Simulation summary

The reaction [C6H5S]* + MoO2Cl2 → Cl* + [C6H5S]MoO2Cl at a full inhibitor layer of benzenethiol (bound by PhSH + OH* → C6H5S* + H2O; 2.7 per nm²), less one molecule per cell, on a-Al2O3 (7.2 OH/nm²) (surface cell area 1.11 nm²) was studied in r²SCAN+rVV10 (remark: not checked against measurements; from a constrained structure, not a true saddle; one patch of a glass that a learned potential made; the slab has a lower form; the true top may be higher), where its transition-state energy (relative to the separated reactants) equals -0.58 eV and its activation barrier (from the adsorbed state) equals 0.76 eV.
Within rev-vdW-DF2//r²SCAN+rVV10, the reaction N-H* + Ru(tmm)(CO)3 → N-Ru(CO)3(tmm·H)* (Ru(tmm)(CO)3 = tricarbonyl(trimethylenemethane)ruthenium) at a full inhibitor layer of pivalic acid (bound by tBuCOOH + NH2* → C5H9O2* + NH3; 3.4 per nm²), less one molecule per cell, on NH2/NH-terminated amorphous Si3N4 (4.3 NH2/nm², 4.3 NH/nm²) (surface cell area 1.16 nm²) (remark: not checked against measurements; from a constrained structure, not a true saddle; its edge-sharing tetrahedra may be unusually reactive; one patch of a glass that a learned potential made; the slab has a lower form) is found to have a transition-state energy (relative to the separated reactants) of 1.73 eV, an activation barrier (from the adsorbed state) of 2.36 eV and a shift of the transition-state energy by the inhibitor (inhibited less uninhibited surface, each at its best site) of 1.34 eV.
The reaction HfCp(NMe2)3 → C11H22HfN3* + H* (by C-H scission; HfCp(NMe2)3 = (cyclopentadienyl)tris(dimethylamido)hafnium) at a full inhibitor layer of pyridine (bound by pyridine → C5H4N* + ½ H2; 4.7 per nm²) on clean W(110) (surface cell area 1.48 nm²) was studied in rev-vdW-DF2//r²SCAN+rVV10 (remark: not checked against measurements), where its transition-state energy (relative to the separated reactants) equals 2.45 eV, its activation barrier (from the adsorbed state) equals 3.05 eV and its shift of the transition-state energy by the inhibitor (inhibited less uninhibited surface, each at its best site) equals 5.12 eV.
The reaction MoCl5 → MoCl4* + Cl* at a full inhibitor layer of butylphosphonic acid (bound by BuPO3H2 → PC4H10O3* + ½ H2; 5.9 per nm²), less one molecule per cell, on bare Mo(110) (1.54 nm² cell) was studied in optB88-vdW//r²SCAN+rVV10 (remark: not checked against measurements; an unconfirmed saddle; the inhibitors move aside, over an unknown barrier; the reference layer relaxed to a lower form), where its transition-state energy (relative to the separated reactants) equals -0.75 eV.
The reaction O-[C3H9Si]* + HfI4 → O-HfI3* + [C3H9Si]I at a full inhibitor layer of (dimethylamino)trimethylsilane (bound by SiMe3(NMe2) + H* → SiC3H9* + C2H7N; 2.5 per nm²), less one molecule per cell, on a-HfO2 (6.7 OH/nm²) (surface cell area 1.19 nm²) was studied in optB88-vdW//r²SCAN+rVV10 (remark: not checked against measurements; one patch of a glass that a learned potential made), where its transition-state energy (relative to the separated reactants) equals 0.02 eV, its activation barrier (from the adsorbed state) equals 1.27 eV, its reaction energy (from the separated reactants to the adsorbed products) equals -1.07 eV and its reaction energy (from the separated reactants to the separated products) equals -0.47 eV.
The reaction O-H* + MoCl5 → O-MoCl4* + HCl at a full inhibitor layer of trimethoxy(propyl)silane (bound by Si(nPr)(OMe)3 + H* → SiC5H13O2* + CH4O; 2.3 per nm²) on hydroxylated monoclinic ZrO2(-111), with 4.5 bridging OH per nm² (1.33 nm² cell) was studied in rev-vdW-DF2//r²SCAN+rVV10 (remark: not checked against measurements; a higher saddle may lie on the way; from a constrained structure, not a true saddle), where its transition-state energy (relative to the separated reactants) equals 2.52 eV, its activation barrier (from the adsorbed state) equals 2.91 eV and its shift of the transition-state energy by the inhibitor (inhibited less uninhibited surface, each at its best site) equals 4.22 eV.
The reaction Si-CH3 + NH3 → Si-NH2 + CH4 of one molecule with one Si-CH3 bond in carbon-doped oxide (SiCOH) with one CH3 for every three Si (amorphous Si30C10O55H30 model) (for one 1.83 Å Si–C bond selected for low product energy, attacked Si coordinated by 3 O and 1 C, leaving C by 3 H and 1 Si, at 109°, 112° and 113° to the breaking bond) was studied in rev-vdW-DF2 on r²SCAN+rVV10 geometries (remark: barely checked against measurements; the glass is a bond-switching model; probably about 0.2 eV too low, to judge by coupled cluster on molecules), where its transition-state energy (relative to the free gas and the empty glass) equals 1.95 eV and its activation barrier (from the molecule's lowest state beside the bond) equals 1.98 eV.
The reaction [C5H4N]* + HfCp(NMe2)3 → NMe2* + [C5H4N]Hf(C5H5)(NMe2)2* (HfCp(NMe2)3 = (cyclopentadienyl)tris(dimethylamido)hafnium) at a full inhibitor layer of pyridine (bound by pyridine → C5H4N* + ½ H2; 4.7 per nm²), less one molecule per cell, on clean Cu(111) (surface cell area 1.48 nm²) was studied in rev-vdW-DF2//r²SCAN+rVV10 (remark: not checked against measurements; a surface atom is drawn up, over an unknown barrier; from a constrained structure, not a true saddle), where its transition-state energy (relative to the separated reactants) equals 2.52 eV and its activation barrier (from the adsorbed state) equals 3.25 eV.